According to DFT-LDA, PbBi2SnO6 [R3] has a B0 of 83 GPa.
According to RPBE, RuGe [Pm-3m] (on the lattice of RuSi) has a B0 of 335 GPa.
At the DFT-LDA level, CdLi3 [Fm-3m, no. 225] shows a B0 of 32 GPa.
At the CHGNet 0.3.0+D3(BJ) (machine-learned potential) level, tetragonal bismuth oxide iodide shows a B0 of 37 GPa.